Calculated properties

Compound  System  Method  Remark  Result
unsupported 5-cation-layer Hf0.5Zr0.5O2 (211) slab cleaved from the antipolar Pbca phase  indexed on a 10.0 × 5.2 × 5.1 Å cell, Hf and Zr in alternate planes, with 4 H2O taken up on each face per 90 Å² cell  LDA on r²SCAN+rVV10 geometries  not checked against measurements  energy relative to the bulk monoclinic (P21/c) phase and free H2O at 0 K 92.4 meV per cation; energy of the crystal that it was cut from relative to the bulk monoclinic (P21/c) phase 26.8 meV per cation
freestanding HfO2 membrane with (001) faces and 6 cation layers, derived from the monoclinic P21/c polymorph  with 3 H2O taken up on each face per 26 Å² cell  HSE06 on r²SCAN+rVV10 geometries  not checked against measurements  energy relative to the bulk monoclinic (P21/c) phase and free H2O at 0 K -81.4 meV per cation
freestanding ZrO2 membrane with (001) faces and 6 cation layers, derived from the monoclinic P21/c polymorph  with 4 H2O taken up on each face per 27 Å² cell  LDA on r²SCAN+rVV10 geometries  not checked against measurements  energy relative to the bulk monoclinic (P21/c) phase and free H2O at 0 K -479.2 meV per cation